At the rev-vdW-DF2 on r2SCAN+rVV10 geometries level, one S atom on free-standing graphene with a six-atom hole (one ring) whose 6 rim atoms are replaced by O (at the transition state for passing through) shows a net spin moment of 2 μB. According to RPBE//r2SCAN+rVV10, the etch step CH3F(g) → CH3 (on 3 Mo) + F (on 3 Mo) (CH3F breaking its C-F bond) on bare Mo(110) (1.12 nm² cell) (remark: not checked against measurements; its electronic state is in doubt) has an activation barrier (from the adsorbed state) of 1.01 eV and an overall barrier (largest rise from any state to a later one) of 1.11 eV. According to harmonic transition-state theory on r2SCAN+rVV10//rev-vdW-DF2, the reaction cyclo[C(CH(CH2)(CH3))CHCC(CH3)(O)CHCH]* + O* → cyclo[C(CH(CH2)2)CHCC(CH3)(O)CHCH]* + OH* on Ru(10-15) (remark: the same calculation in rev-vdW-DF2 missed its lab check on barriers) has a log10 of the forward rate constant in s⁻¹ (200 °C, per site at unit coverages) of -5.3, a log10 of the forward rate constant in s⁻¹ (300 °C, per site at unit coverages) of -2.3, a log10 of the forward rate constant in s⁻¹ (400 °C, per site at unit coverages) of -0.1 and a log10 of the backward rate constant in s⁻¹ (300 °C, per site at unit coverages) of 1.1. At the r2SCAN+rVV10 level, Hf(OtBu)4 adsorbed on bare Cu(111) (molecularly adsorbed at 0.67 per nm²) shows a shortest bond from adsorbate Hf to surface Cu of 2.94 Å, a shortest bond from adsorbate O to surface Cu of 2.05 Å, a largest change in Hf-O bond length on adsorption of 0.191 Å, a largest change in C-O bond length on adsorption of 0.036 Å and a largest change in C-H bond length on adsorption of 0.012 Å. At the GGA-PBEsol level, Ir self-diffusion along the Σ3 (111)[1-10] symmetric tilt grain boundary in fcc Ir (remark: the same calculation in r2SCAN missed its lab check) shows an activation energy including any defect formation (along [1-10]) of 3.96 eV, an activation energy including any defect formation (along [11-2]) of 3.96 eV and an activation energy in the easiest direction minus the bulk's of -0.74 eV. According to transition-state theory on optB88-vdW//r2SCAN+rVV10, methoxo(methyl)bis(methylcyclopentadienyl)hafnium adsorbed on a full inhibitor layer of bis(dimethylamino)dimethylsilane (bound by SiMe2(NMe2)2 + H* → SiC4H12N* + C2H7N; 1.7 per nm²), less one molecule per cell, on amorphous HfO2 with 6.7 OH per nm² (1.19 nm² cell) (remark: not checked against measurements; one patch of a glass that a learned potential made; with estimated vibrations) has a Arrhenius activation energy of molecular desorption (250 °C) of 1.59 eV, a log10 of the rate constant of molecular desorption in s⁻¹ (150 °C) of -0.2, a log10 of the rate constant of molecular desorption in s⁻¹ (250 °C) of 3.4 and a log10 of the rate constant of molecular desorption in s⁻¹ (350 °C) of 5.9. According to ωB97M-V//ωB97X-D3(BJ), the gas-phase formation of TiClF3 and HF from TiF4 and HCl by protonolysis has a Eckart tunneling factor at the highest transition state (100 °C) of 1.2, a Eckart tunneling factor at the highest transition state (200 °C) of 1.1, a Eckart tunneling factor at the highest transition state (300 °C) of 1.1 and a Eckart tunneling factor at the highest transition state (400 °C) of 1.1. At the rev-vdW-DF2 level, HCl on clean TiN(100) (coverage 0.86 per nm², reacted: split into Cl (on Ti) and H (on Ti), 1 Cl-H bond opened) shows a shortest bond from adsorbate Cl to surface Ti of 2.33 Å.